First-principles data

CuMg2Co3O8 in R3m / r²SCAN+U / Cu local moment: 0.73 μ_B / Co local moment: 0.14 μ_B
orthorhombic TiFeAl in #62 / r2SCAN / Ti local moment: -0.71 μ_B / Fe local moment: 2.06 μ_B / Al local moment: -0.04 μ_B
trigonal MnTi4S8 in #164 / r²SCAN+rVV10 / Mn local moment: 3.99 μ_B
tetragonal Ba2Sr2In2N in #141 / r2SCAN / In local moment: 0.09 μ_B
trigonal BiCoOsO6 in #149 / r²SCAN+U / Co local moment: 0.04 μ_B / Os local moment: 0.93 μ_B / O local moment: 0.07 μ_B
monoclinic Ni3IrGa2 in #10 / r2SCAN / Ir local moment: 0.18 μ_B
Tutton salt K2Cu(SeO4)2·6H2O / r2SCAN / Cu local moment: 0.75 μ_B
orthorhombic Fe2NiPt3 in #65 / r2SCAN / Fe local moment: 3.41 μ_B / Ni local moment: 0.94 μ_B
triclinic PbCu2MnCl8 in #2 / r²SCAN+U+rVV10 / Cu local moment: -0.44 μ_B / Mn local moment: 4.03 μ_B
Na2FeH2F8 in C2/m / r²SCAN+U / Fe local moment: 3.30 μ_B
tetragonal FePt6Au in #123 / r2SCAN / Fe local moment: 3.55 μ_B
tetragonal Pa3Pu2O9 in #119 / r²SCAN+U / Pu local moment: 4.53 μ_B
KAm2Cl6 in P-31m / r²SCAN+rVV10 / Am local moment: 6.16 μ_B
rhombohedral SrPuN2 in #166 / r2SCAN / Pu local moment: 3.78 μ_B / N local moment: -0.20 μ_B
tetragonal Ba2FeSnO6 in #123 / r²SCAN+U / Fe local moment: 3.56 μ_B
trigonal MnTeSe in #156 / r²SCAN+rVV10 / Mn local moment: 3.50 μ_B / Te local moment: -0.25 μ_B / Se local moment: -0.14 μ_B
tetragonal TaNbFe in #107 / r2SCAN / Ta local moment: -0.29 μ_B / Nb local moment: -0.35 μ_B / Fe local moment: 1.94 μ_B
K2UPuS6 in P21/c / r²SCAN+rVV10 / U local moment: 0.14 μ_B / Pu local moment: 3.97 μ_B
tetragonal FeNi6Zn in #123 / r2SCAN / Fe local moment: 3.14 μ_B / Zn local moment: -0.04 μ_B
VNi2Ir2 in C2/m / r2SCAN / V local moment: -0.08 μ_B / Ni local moment: 0.29 μ_B / Ir local moment: 0.11 μ_B
AgAu2F8 in P21/c / r2SCAN / Ag local moment: 0.54 μ_B
monoclinic Na2NiGaO4 in #10 / r²SCAN+U / Ni local moment: 1.02 μ_B
tetragonal NiIrO4 in #109 / r²SCAN+U / Ni local moment: 1.37 μ_B / Ir local moment: -0.15 μ_B
monoclinic Ca3PuHf2N6 in #12 / r2SCAN / Pu local moment: 3.62 μ_B